* rhombohedral MnSc2SnO6 [No. 146]: r2SCAN+U and HSE06 ε(0) 15.3
* orthorhombic Ba3InAs3 [No. 62]: r2SCAN and r2SCAN+rVV10 ε(0) 17.8
* monoclinic PdAsO4 [No. 8]: PBEsol+U ε(0) 45.0
* Sr3CoRuO6 [C2/c]: r2SCAN+U and HSE06 ε(0) 12.8
* tetragonal Tl2HgSnTe4 [No. 121]: r2SCAN and r2SCAN+rVV10 ε(0) 31.6
* tetragonal LiSr2CoN2 [No. 136]: r2SCAN and HSE06 ε(0) 15.2
* monoclinic Cu2Mg3(PO4)3 [No. 15]: r2SCAN and HSE06 ε(0) 6.5
* orthorhombic La3YV4O16 [No. 21]: r²SCAN ε(0) 12.1
* triclinic CaMgP2O7 [No. 2]: r²SCAN ε(0) 8.2
* orthorhombic PtSnSe [No. 29]: r²SCAN ε(0) 27.0
* CsCOF3 [P21/c]: r²SCAN ε(0) 5.2
* monoclinic Si2Te3S [No. 8]: r2SCAN and r2SCAN+rVV10 ε(0) 7.5